Relaxed structures from a DFT study of interstitial H at the Al core of the 30° Shockley partial in AlSb (F-43m)

They can include metastable forms and reference structures, such as a clean host or a free molecule. Learned potentials proposed many of the starting structures, and made any amorphous part.

The defect in the perfect supercell (Al288HSb288, charge -1), relaxed in r2SCAN:
577
Lattice="22.7057 -21.4071 0 22.7057 21.4071 0 0 0 17.4789" pbc="T T T"
Sb 22.707 -18.729 0.001
Al 25.229 -17.838 0.001
Sb 17.659 -15.161 0.001
Sb 25.223 -15.163 0.003
Al 20.182 -14.269 0
Al 27.745 -14.268 0
Sb 12.614 -11.597 0
Sb 20.18 -11.594 0
Sb 27.755 -11.593 0.002
Al 15.136 -10.704 0
Al 22.704 -10.703 -0.001
Sb 15.134 -8.028 0
Sb 22.695 -8.027 -0.001
Al 10.093 -7.134 -0.001
Al 17.656 -7.135 0
Sb 10.095 -4.459 0
Sb 17.66 -4.459 0
Sb 25.231 -4.462 0
Sb 32.816 -4.457 0.001
Sb 40.387 -4.453 0.001
Al 5.052 -3.567 0.001
Al 12.617 -3.566 0
Al 20.184 -3.567 -0.001
Al 27.76 -3.577 -0.002
Sb 5.05 -0.893 0.001
Sb 12.617 -0.891 0
Sb 20.184 -0.891 0
Sb 27.753 -0.897 -0.001
Sb 35.326 -0.892 0
Sb 42.898 -0.886 0.001
Al 0.007 0.003 0.002
Al 7.573 0.001 0.002
Al 15.139 0.004 -0.001
Al 22.708 -0.001 -0.001
Al 37.847 0.003 -0.001
Sb 7.571 2.673 0.001
Sb 15.138 2.679 -0.001
Sb 22.707 2.676 -0.001
Sb 30.275 2.672 -0.001
Sb 37.845 2.679 0.001
Al 10.098 3.566 0.006
Al 17.661 3.572 0
Al 25.23 3.567 -0.001
Al 32.798 3.564 0
Al 40.367 3.571 0.001
Sb 10.092 6.233 -0.001
Sb 17.661 6.247 0
Sb 25.23 6.244 -0.001
Sb 32.797 6.241 0
Al 12.613 7.147 0.002
Al 20.183 7.139 0
Al 27.753 7.135 0
Al 35.319 7.134 0
Sb 12.634 9.82 -0.002
Sb 20.189 9.814 0.001
Sb 27.754 9.811 0
Al 15.154 10.721 0
Al 22.711 10.705 0.001
Al 30.276 10.703 0
Sb 15.222 13.391 0.029
Sb 22.72 13.381 0.002
Sb 30.278 13.379 0
Al 17.718 14.275 0.024
Al 25.239 14.272 0.001
Sb 25.236 16.948 0.001
Al 20.197 17.845 0.003
Sb 30.19 -8.007 0.079
Al 32.723 -7.131 0.051
Al 21.443 -17.839 2.186
Sb 21.439 -15.164 2.187
Sb 29.016 -15.158 2.183
Al 16.396 -14.272 2.185
Al 23.961 -14.272 2.186
Sb 16.396 -11.596 2.185
Sb 23.959 -11.598 2.187
Sb 31.534 -11.587 2.172
Al 11.353 -10.704 2.184
Al 18.919 -10.703 2.185
Al 26.483 -10.706 2.183
Al 34.06 -10.695 2.174
Sb 11.352 -8.028 2.183
Sb 18.914 -8.027 2.184
Sb 26.419 -8.033 2.213
Sb 34.077 -8.02 2.181
Al 13.873 -7.134 2.183
Al 21.437 -7.136 2.184
Al 28.924 -7.137 2.229
Al 36.603 -7.135 2.175
Sb 6.313 -4.46 2.186
Sb 13.877 -4.459 2.184
Sb 21.444 -4.459 2.185
Sb 29.005 -4.458 2.195
Sb 36.592 -4.459 2.184
Al 8.835 -3.567 2.186
Al 16.399 -3.565 2.184
Al 23.97 -3.571 2.184
Al 31.538 -3.573 2.177
Al 39.114 -3.569 2.183
Sb 1.269 -0.888 2.186
Sb 8.835 -0.892 2.186
Sb 16.4 -0.89 2.184
Sb 23.968 -0.893 2.184
Sb 31.533 -0.895 2.187
Sb 39.108 -0.892 2.184
Al 3.791 0.004 2.186
Al 11.358 -0.001 2.188
Al 18.923 0.003 2.184
Al 26.493 -0.002 2.183
Al 34.058 -0.005 2.183
Al 41.63 0 2.185
Sb 3.789 2.679 2.185
Sb 11.358 2.671 2.189
Sb 18.922 2.678 2.184
Sb 26.491 2.675 2.184
Sb 34.058 2.673 2.185
Sb 41.627 2.676 2.186
Al 6.311 3.574 2.184
Al 13.879 3.57 2.187
Al 21.445 3.569 2.184
Al 29.014 3.565 2.184
Al 36.58 3.566 2.185
Sb 13.875 6.243 2.184
Sb 21.446 6.245 2.184
Sb 29.014 6.242 2.184
Sb 36.58 6.243 2.185
Al 8.835 7.146 2.178
Al 16.398 7.14 2.186
Al 23.968 7.137 2.184
Al 31.536 7.134 2.184
Sb 16.407 9.815 2.186
Sb 23.972 9.812 2.185
Sb 31.537 9.81 2.184
Al 18.93 10.705 2.189
Al 26.494 10.704 2.185
Sb 18.965 13.381 2.205
Sb 26.5 13.379 2.186
Al 21.476 14.274 2.197
Al 29.02 14.272 2.185
Sb 21.459 16.951 2.188
Al 23.978 17.843 2.187
Sb 22.708 -18.729 4.37
Al 25.231 -17.835 4.37
Sb 17.656 -15.165 4.371
Sb 25.23 -15.16 4.37
Al 20.178 -14.272 4.371
Al 27.755 -14.265 4.368
Sb 12.612 -11.597 4.369
Sb 20.176 -11.597 4.371
Sb 27.752 -11.591 4.368
Al 15.134 -10.704 4.369
Al 22.699 -10.704 4.372
Al 30.279 -10.697 4.363
Sb 15.129 -8.029 4.367
Sb 22.671 -8.028 4.382
Sb 30.266 -8.022 4.37
Al 10.096 -7.135 4.369
Al 17.649 -7.135 4.365
Al 25.188 -7.135 4.391
Al 32.8 -7.143 4.361
Sb 10.096 -4.46 4.37
Sb 17.659 -4.459 4.368
Sb 25.225 -4.458 4.373
Sb 32.797 -4.464 4.366
Sb 40.373 -4.46 4.37
Al 5.054 -3.564 4.371
Al 12.618 -3.568 4.371
Al 20.182 -3.566 4.368
Al 27.751 -3.562 4.372
Al 35.321 -3.575 4.367
Sb 5.052 -0.889 4.37
Sb 12.619 -0.893 4.372
Sb 20.183 -0.89 4.368
Sb 27.748 -0.886 4.374
Sb 35.32 -0.896 4.369
Sb 42.893 -0.891 4.37
Al 0.004 0.002 4.37
Al 7.574 0.006 4.37
Al 15.141 0.002 4.371
Al 22.707 0.001 4.368
Al 30.274 -0.001 4.371
Al 37.842 -0.004 4.369
Sb 7.573 2.68 4.369
Sb 15.14 2.676 4.371
Sb 22.707 2.677 4.368
Sb 30.273 2.676 4.371
Sb 37.842 2.673 4.37
Al 10.096 3.575 4.37
Al 17.662 3.57 4.37
Al 25.229 3.569 4.367
Al 32.797 3.565 4.37
Al 40.364 3.566 4.37
Sb 10.092 6.25 4.367
Sb 17.662 6.245 4.37
Sb 25.23 6.245 4.368
Sb 32.796 6.242 4.37
Al 12.616 7.143 4.368
Al 20.185 7.136 4.37
Al 27.753 7.135 4.369
Al 35.318 7.134 4.37
Sb 12.614 9.818 4.365
Sb 20.191 9.811 4.372
Sb 27.756 9.811 4.369
Al 15.138 10.706 4.368
Al 22.713 10.703 4.372
Al 30.278 10.703 4.369
Sb 15.145 13.382 4.37
Sb 22.73 13.379 4.378
Sb 30.282 13.379 4.369
Al 17.669 14.27 4.372
Al 25.247 14.273 4.374
Sb 25.239 16.949 4.371
Al 20.189 17.839 4.37
Al 21.445 -17.838 6.555
Sb 21.444 -15.163 6.555
Sb 29.015 -15.158 6.555
Al 16.393 -14.274 6.555
Al 23.968 -14.269 6.555
Sb 16.392 -11.598 6.555
Sb 23.965 -11.593 6.555
Sb 31.535 -11.589 6.555
Al 11.353 -10.704 6.555
Al 18.913 -10.705 6.555
Al 26.491 -10.7 6.555
Sb 11.354 -8.028 6.555
Sb 18.893 -8.029 6.555
Sb 26.484 -8.024 6.555
Sb 34.053 -8.026 6.555
Al 13.875 -7.136 6.555
Al 21.407 -7.133 6.555
Al 29.017 -7.139 6.555
Al 36.581 -7.141 6.554
Sb 6.316 -4.458 6.555
Sb 13.879 -4.462 6.555
Sb 21.438 -4.457 6.555
Sb 29.011 -4.46 6.555
Sb 36.583 -4.462 6.554
Al 8.837 -3.564 6.555
Al 16.401 -3.568 6.555
Al 23.963 -3.564 6.555
Al 31.538 -3.576 6.555
Al 39.106 -3.572 6.555
Sb 1.267 -0.89 6.555
Sb 8.836 -0.889 6.555
Sb 16.402 -0.892 6.555
Sb 23.964 -0.888 6.555
Sb 31.535 -0.897 6.555
Sb 39.106 -0.894 6.555
Al 3.789 0.004 6.555
Al 11.358 0.005 6.555
Al 18.924 0.001 6.555
Al 26.487 0.008 6.555
Al 34.058 -0.006 6.554
Al 41.628 -0.002 6.555
Sb 3.788 2.679 6.555
Sb 11.356 2.68 6.555
Sb 18.924 2.676 6.555
Sb 26.488 2.682 6.555
Sb 34.057 2.672 6.555
Sb 41.628 2.675 6.555
Al 6.311 3.574 6.555
Al 13.879 3.573 6.555
Al 21.447 3.567 6.555
Al 29.013 3.569 6.555
Al 36.579 3.564 6.555
Sb 13.877 6.248 6.555
Sb 21.448 6.243 6.554
Sb 29.013 6.245 6.555
Sb 36.578 6.241 6.555
Al 8.834 7.143 6.555
Al 16.4 7.139 6.555
Al 23.97 7.134 6.555
Al 31.536 7.134 6.555
Sb 16.401 9.815 6.555
Sb 23.976 9.81 6.555
Sb 31.537 9.81 6.555
Al 11.355 10.706 6.555
Al 18.925 10.704 6.555
Al 26.497 10.703 6.555
Sb 18.934 13.38 6.554
Sb 26.509 13.379 6.554
Al 21.455 14.272 6.555
Al 29.026 14.273 6.555
Sb 21.453 16.948 6.555
Al 23.975 17.841 6.555
Sb 22.708 -18.729 8.739
Al 25.231 -17.835 8.74
Sb 17.656 -15.165 8.739
Sb 25.23 -15.16 8.74
Al 20.178 -14.272 8.738
Al 27.755 -14.265 8.742
Sb 12.612 -11.597 8.74
Sb 20.176 -11.597 8.738
Sb 27.752 -11.591 8.741
Al 15.134 -10.704 8.74
Al 22.699 -10.704 8.738
Al 30.279 -10.697 8.746
Sb 15.129 -8.029 8.742
Sb 22.671 -8.028 8.727
Sb 30.266 -8.022 8.739
Al 10.096 -7.135 8.74
Al 17.649 -7.135 8.744
Al 25.188 -7.135 8.718
Al 32.8 -7.143 8.749
Sb 10.096 -4.46 8.739
Sb 17.659 -4.459 8.741
Sb 25.224 -4.458 8.736
Sb 32.797 -4.464 8.743
Sb 40.373 -4.46 8.739
Al 5.054 -3.564 8.739
Al 12.618 -3.568 8.739
Al 20.182 -3.566 8.741
Al 27.751 -3.562 8.737
Al 35.321 -3.574 8.742
Sb 5.053 -0.889 8.739
Sb 12.619 -0.893 8.737
Sb 20.183 -0.89 8.741
Sb 27.748 -0.886 8.735
Sb 35.32 -0.896 8.74
Sb 42.893 -0.891 8.739
Al 0.004 0.002 8.739
Al 7.574 0.005 8.739
Al 15.141 0.002 8.739
Al 22.707 0.001 8.742
Al 30.274 -0.002 8.738
Al 37.842 -0.004 8.74
Sb 7.573 2.68 8.74
Sb 15.14 2.676 8.738
Sb 22.707 2.677 8.741
Sb 30.273 2.675 8.738
Sb 37.842 2.673 8.739
Al 10.096 3.575 8.74
Al 17.662 3.57 8.739
Al 25.23 3.569 8.742
Al 32.796 3.565 8.74
Al 40.364 3.566 8.739
Sb 10.092 6.25 8.742
Sb 17.662 6.245 8.739
Sb 25.23 6.244 8.741
Sb 32.796 6.242 8.739
Al 12.616 7.143 8.741
Al 20.185 7.136 8.739
Al 27.753 7.135 8.741
Al 35.318 7.134 8.74
Sb 12.614 9.818 8.745
Sb 20.191 9.811 8.737
Sb 27.756 9.811 8.74
Al 15.138 10.706 8.741
Al 22.713 10.703 8.738
Al 30.278 10.703 8.74
Sb 15.145 13.382 8.739
Sb 22.73 13.379 8.731
Sb 30.282 13.379 8.741
Al 17.669 14.27 8.738
Al 25.247 14.273 8.735
Sb 25.239 16.949 8.738
Al 20.189 17.839 8.739
Al 21.443 -17.839 10.923
Sb 21.439 -15.164 10.923
Sb 29.016 -15.158 10.927
Al 16.396 -14.272 10.924
Al 23.961 -14.272 10.923
Sb 16.396 -11.596 10.924
Sb 23.959 -11.598 10.922
Sb 31.534 -11.587 10.937
Al 11.353 -10.704 10.925
Al 18.919 -10.703 10.924
Al 26.483 -10.706 10.927
Al 34.06 -10.695 10.935
Sb 11.352 -8.028 10.926
Sb 18.914 -8.027 10.925
Sb 26.419 -8.033 10.896
Sb 34.077 -8.02 10.929
Al 13.873 -7.135 10.927
Al 21.437 -7.136 10.925
Al 28.924 -7.137 10.88
Al 36.603 -7.135 10.934
Sb 6.313 -4.46 10.924
Sb 13.877 -4.459 10.925
Sb 21.444 -4.459 10.925
Sb 29.005 -4.458 10.914
Sb 36.592 -4.459 10.925
Al 8.835 -3.567 10.924
Al 16.399 -3.565 10.926
Al 23.97 -3.571 10.925
Al 31.538 -3.573 10.932
Al 39.114 -3.569 10.926
Sb 1.27 -0.888 10.923
Sb 8.835 -0.892 10.923
Sb 16.4 -0.89 10.925
Sb 23.968 -0.893 10.925
Sb 31.533 -0.895 10.922
Sb 39.108 -0.892 10.925
Al 3.791 0.004 10.924
Al 11.358 -0.001 10.921
Al 18.923 0.003 10.926
Al 26.493 -0.002 10.926
Al 34.058 -0.005 10.926
Al 41.63 0 10.924
Sb 3.789 2.679 10.924
Sb 11.358 2.671 10.92
Sb 18.922 2.678 10.925
Sb 26.491 2.675 10.926
Sb 34.058 2.673 10.924
Sb 41.627 2.676 10.924
Al 6.311 3.574 10.926
Al 13.879 3.57 10.923
Al 21.445 3.569 10.925
Al 29.014 3.565 10.925
Al 36.58 3.566 10.924
Sb 13.876 6.243 10.925
Sb 21.446 6.245 10.925
Sb 29.014 6.242 10.925
Sb 36.58 6.243 10.924
Al 8.835 7.146 10.931
Al 16.398 7.14 10.924
Al 23.968 7.137 10.925
Al 31.536 7.134 10.925
Sb 16.407 9.815 10.924
Sb 23.972 9.812 10.924
Sb 31.537 9.81 10.925
Al 18.93 10.705 10.921
Al 26.494 10.704 10.924
Sb 18.965 13.381 10.903
Sb 26.5 13.379 10.924
Al 21.476 14.274 10.912
Al 29.02 14.272 10.924
Sb 21.459 16.951 10.921
Al 23.978 17.843 10.922
Sb 30.19 -8.007 13.03
Sb 22.707 -18.729 13.108
Al 25.229 -17.838 13.108
Sb 17.659 -15.161 13.109
Sb 25.223 -15.163 13.107
Al 20.182 -14.269 13.109
Al 27.745 -14.268 13.109
Sb 12.614 -11.597 13.109
Sb 20.18 -11.594 13.109
Sb 27.755 -11.593 13.107
Al 15.136 -10.704 13.109
Al 22.704 -10.703 13.11
Al 30.283 -10.684 13.135
Sb 15.134 -8.028 13.11
Sb 22.695 -8.027 13.111
Al 10.093 -7.134 13.11
Al 17.655 -7.135 13.11
Al 25.22 -7.14 13.113
Al 32.722 -7.131 13.058
Sb 10.095 -4.459 13.109
Sb 17.66 -4.459 13.11
Sb 25.231 -4.462 13.109
Sb 32.816 -4.457 13.108
Sb 40.387 -4.453 13.108
Al 5.052 -3.567 13.108
Al 12.617 -3.566 13.11
Al 20.184 -3.567 13.11
Al 27.76 -3.577 13.111
Al 35.341 -3.57 13.118
Sb 5.05 -0.893 13.108
Sb 12.617 -0.891 13.109
Sb 20.184 -0.891 13.11
Sb 27.753 -0.897 13.11
Sb 35.326 -0.892 13.109
Sb 42.898 -0.886 13.108
Al 0.007 0.003 13.107
Al 7.573 0.001 13.107
Al 15.139 0.004 13.11
Al 22.708 -0.001 13.11
Al 30.277 -0.006 13.111
Al 37.847 0.003 13.11
Sb 7.571 2.673 13.109
Sb 15.138 2.679 13.11
Sb 22.707 2.676 13.11
Sb 30.275 2.672 13.11
Sb 37.845 2.679 13.108
Al 10.098 3.567 13.104
Al 17.661 3.572 13.11
Al 25.23 3.567 13.11
Al 32.798 3.564 13.11
Al 40.367 3.571 13.109
Sb 10.092 6.233 13.111
Sb 17.661 6.247 13.11
Sb 25.23 6.244 13.11
Sb 32.797 6.241 13.109
Al 12.613 7.147 13.107
Al 20.183 7.139 13.109
Al 27.753 7.135 13.11
Al 35.319 7.134 13.109
Sb 12.634 9.82 13.111
Sb 20.189 9.814 13.108
Sb 27.754 9.811 13.109
Al 15.154 10.721 13.109
Al 22.711 10.705 13.108
Al 30.276 10.703 13.11
Sb 15.223 13.391 13.08
Sb 22.72 13.381 13.107
Sb 30.278 13.379 13.11
Al 17.718 14.275 13.085
Al 25.239 14.272 13.108
Sb 25.236 16.948 13.108
Al 20.197 17.845 13.106
Al 21.453 -17.829 15.294
Sb 21.447 -15.155 15.294
Sb 28.963 -15.217 15.294
Al 16.397 -14.272 15.294
Al 23.969 -14.265 15.294
Sb 31.5 -11.706 15.294
Sb 16.396 -11.596 15.294
Sb 23.968 -11.591 15.294
Al 11.353 -10.704 15.294
Al 18.919 -10.704 15.294
Al 26.495 -10.7 15.294
Sb 32.975 -8.412 15.294
Sb 11.353 -8.028 15.294
Sb 18.913 -8.028 15.294
Sb 26.492 -8.023 15.294
H 35.308 -7.59 15.294
Al 29.035 -7.16 15.294
Al 13.875 -7.135 15.294
Al 21.436 -7.137 15.294
Al 36.791 -7.064 15.294
Sb 6.313 -4.459 15.294
Sb 13.877 -4.459 15.294
Sb 21.445 -4.46 15.294
Sb 29.018 -4.474 15.294
Sb 36.648 -4.403 15.294
Al 8.834 -3.565 15.294
Al 16.4 -3.566 15.294
Al 23.971 -3.571 15.294
Al 31.544 -3.582 15.294
Al 39.147 -3.525 15.294
Sb 1.259 -0.9 15.294
Sb 8.834 -0.89 15.294
Sb 16.4 -0.89 15.294
Sb 23.969 -0.894 15.294
Sb 31.538 -0.901 15.294
Sb 39.132 -0.857 15.294
Al 3.779 -0.015 15.294
Al 11.356 0.004 15.294
Al 18.923 0.002 15.294
Al 26.494 -0.004 15.294
Al 34.06 -0.006 15.294
Al 41.648 0.022 15.294
Sb 3.766 2.653 15.294
Sb 11.355 2.677 15.294
Sb 18.922 2.678 15.294
Sb 26.491 2.674 15.294
Sb 34.059 2.672 15.294
Sb 41.638 2.693 15.294
Al 6.285 3.533 15.294
Al 13.876 3.576 15.294
Al 21.445 3.569 15.294
Al 29.014 3.565 15.294
Al 36.581 3.566 15.294
Sb 21.445 6.245 15.294
Sb 29.014 6.242 15.294
Sb 36.58 6.243 15.294
Sb 13.874 6.251 15.294
Al 8.773 7.057 15.294
Al 16.397 7.143 15.294
Al 23.968 7.137 15.294
Al 31.536 7.134 15.294
Sb 16.409 9.817 15.294
Sb 23.971 9.813 15.294
Sb 31.537 9.81 15.294
Al 11.31 10.625 15.294
Al 18.929 10.709 15.294
Al 26.493 10.704 15.294
Sb 18.944 13.384 15.294
Sb 26.498 13.38 15.294
Al 21.46 14.271 15.294
Al 29.018 14.273 15.294
Sb 21.452 16.946 15.294
Al 23.971 17.834 15.294
Al 30.283 -10.684 17.453
Al 25.22 -7.14 17.475
Al 35.341 -3.57 17.47
Al 30.277 -0.006 17.477
